Calculated properties

a-SiO₂ terminated by OH at an areal density of 4.1 nm⁻², loss peak (mostly the O-H stretch of hydrogen-bonded OH bonded to Hf and Si) in the infrared difference spectrum (after less before, reacting groups only, field normal to the surface, 20 cm-1 line width) of the step O-H* + O-HfBr3* → (O)2HfBr2* + HBr (earlier: HfBr4 binds at O-H and loses Br as HBr), 1.5 nm² cell
functional: r2SCAN+rVV10
remark: such values missed their lab check in r2SCAN+rVV10; one small patch, and a learned potential made the glass; the product may have lower forms
vibrational frequency in the harmonic approximation: 3463 cm-1